Calculated properties

[r2SCAN+rVV10] Ru(0001) with a top layer of composition Ru0.75Cu0.25 (remark: the slab's magnetism may be an artefact; the added element's arrangement is assumed): d-band center of surface-layer Cu relative to the Fermi level = -2.68 eV, d-band center of surface-layer Ru relative to the Fermi level = -1.52 eV
[r2SCAN+rVV10] Cu(111) with a top layer of composition Cu0.75Pt0.25 (remark: the added element's arrangement is assumed): d-band center of surface-layer Cu relative to the Fermi level = -2.50 eV, d-band center of surface-layer Pt relative to the Fermi level = -2.68 eV
[r2SCAN+rVV10] pseudomorphic 2 ML Cu/Ir(111) (remark: the added element's arrangement is assumed): d-band center of surface-layer Cu relative to the Fermi level = -2.38 eV